r²SCAN run on monoclinic Ge5SnSiC5 [Pm, No. 6], uniaxial strain ∥ [010]: +1% finished: DOS within ~0.4 eV of E_F = 0.122 states/eV per atom
PBEsol run on tetragonal HfW2GeO8 [P4/mmm, No. 123] finished: DOS within ~0.4 eV of E_F = 0.458 states/eV per atom
r²SCAN run on hexagonal W4Mo3N7 [P-6m2, No. 187], ordered P-6m2 structure with 14% unlike-atom pairs finished: DOS within ~0.4 eV of E_F = 0.519 states/eV per atom, total energy minus that of the P-6m2 configuration in which 21% of pairs are unlike = 4.798 meV/atom
LAK run on tetragonal V2H (divanadium hydride) [I41/amd, No. 141], (001) in-plane biaxial strain of -3% finished: DOS within ~0.4 eV of E_F = 0.643 states/eV per atom
PBEsol run on hexagonal Ta4AlC3 [P63/mmc, No. 194], (0001) in-plane biaxial strain of +2.4% finished: DOS within ~0.4 eV of E_F = 0.296 states/eV per atom, strain energy per atom = 22.38 meV/atom, mean in-plane stress σ_∥ (positive = tensile) = 11.41 GPa
vdW-DF run on Ni2Ag3Cu11 [P3m1] finished: DOS within ~0.4 eV of E_F = 0.426 states/eV per atom
LDA run on monoclinic ordered TiSi0.75Ge0.25 [C2/m, No. 12] finished: DOS within ~0.4 eV of E_F = 0.656 states/eV per atom
GFN1-xTB (tight binding) run on hexagonal WNb3S8 [P-6m2, No. 187], (0001) in-plane biaxial strain of +1% finished: DOS within ~0.4 eV of E_F = 0.727 states/eV per atom, strain energy per atom = 1.914 meV/atom, mean in-plane stress σ_∥ (positive = tensile) = 1.560 GPa
PBE run on hexagonal ordered Hf0.5Zr0.5PdAl [P-62m, No. 189] finished: DOS within ~0.4 eV of E_F = 0.495 states/eV per atom
LDA run on La3RuAl2O9 [Cmmm] finished: DOS within ~0.4 eV of E_F = 0.171 states/eV per atom
r²SCAN run on cubic AuInCr4Se8 [F-43m, No. 216], in the unit cell of AuInCr4S8 finished: DOS within ~0.4 eV of E_F = 0.057 states/eV per atom, spin polarisation of the electronic states near the Fermi level = 16.97 %, highest spin moment of any atom = 2.685 μ_B
PBE+D3 run on tetragonal InBi (indium bismuthide) [P4/nmm, No. 129] finished: DOS within ~0.4 eV of E_F = 0.307 states/eV per atom
LDA run on trigonal Ti5ZrN6 [P-3m1, No. 164] finished: DOS within ~0.4 eV of E_F = 0.418 states/eV per atom
PBEsol run on rhombohedral Ca2Si3C [R32, No. 155] finished: DOS within ~0.4 eV of E_F = 0.303 states/eV per atom
LDA run on tetragonal ZnCdPbO3 [P4mm, No. 99], 6 GPa finished: DOS within ~0.4 eV of E_F = 0.079 states/eV per atom
PBE run on hexagonal Nb3Te4 [P63/m, No. 176] finished: DOS within ~0.4 eV of E_F = 0.435 states/eV per atom